Calculated properties

We ran DFT-r2SCAN on the (112̄0) face of rhombohedral CSi₃ (R3m) (5.1 Å thick film) and found that its surface formation energy is 1.20 J m-2. When the (0 1 0) face of orthorhombic Ga₂InP₃ (Imm2) (5.9 Å thick film) is calculated with DFT-PBE (remark: doubtful: it includes the strain energy of another functional's geometry), the surface formation energy is 0.75 J m-2. We ran SevenNet-0 (machine-learned potential) on the (11-20) surface of Hg2STe (R3m) (4.4 Å film) and found that its surface formation energy is 0.02 J m-2. When the (0 1 0) face of monoclinic GeSiN₂O (Cm) (7.5 Å thick film) is calculated with SevenNet-l3i5+D3(BJ) (machine-learned potential), the surface formation energy is 2.18 J m-2. We ran DFT-r2SCAN on the (1 0 0) face of tetragonal NbAs (I4₁md) (6.9 Å thick film) (remark: doubtful: it includes the strain energy of another functional's geometry) and found that its surface formation energy is 2.31 J m-2. We ran CHGNet 0.3.0 (machine-learned potential) on the (0 1 0) face of α-PbF₂ (7.7 Å thick film) and found that its surface formation energy is 0.19 J m-2. When the (0 0 1) face of orthorhombic ZnCu₂ (Cmcm) (3.7 Å thick film) is calculated with PET-MAD-S 1.6 (machine-learned potential), the surface formation energy is 1.57 J m-2. When the (112̄0) face of rhombohedral Cd₅S₃SeTe (R3m) (8.5 Å thick film) is calculated with PET-OMat-S (machine-learned potential), the surface formation energy is 0.24 J m-2. We ran DFT-r2SCAN on the (100) surface of Ru2NiSi6 (Immm) (3.9 Å film) and found that its surface formation energy is 1.36 J m-2. We ran DFT (LDA) on the (1 0 0) face of orthorhombic IrSbS (Pmn2₁) (9.6 Å thick film) and found that its surface formation energy is 1.74 J m-2. We ran PW91 on the (112̄0) face of rhombohedral In₂PAs (R3m) (4.3 Å thick film) (remark: doubtful: it includes the strain energy of another functional's geometry) and found that its surface formation energy is 0.41 J m-2. We ran vdW-DF-cx on the (0 1 0) face of orthorhombic WTa (Cmmm) (9.3 Å thick film) (remark: doubtful: it includes the strain energy of another functional's geometry) and found that its surface formation energy is 3.29 J m-2. When the (010) surface of Ni2GaAs (Pmc21) (17.0 Å film) is calculated with PET-OMat-S (machine-learned potential), the surface formation energy is 1.27 J m-2. When the (0 1 0) face of orthorhombic Bi₂NbTa (Imm2) (7.8 Å thick film) is calculated with PET-OMat-S (machine-learned potential), the surface formation energy is 0.09 J m-2. When the (112̄0) face of rhombohedral HgMgS₂ (R3m) (8.3 Å thick film) is calculated with DFT-PBE, the surface formation energy is 0.33 J m-2. When the (100) surface of CdHgS2 (Pca21) (7.2 Å film) is calculated with DFT-PBE (remark: doubtful: it includes the strain energy of another functional's geometry), the surface formation energy is 0.21 J m-2.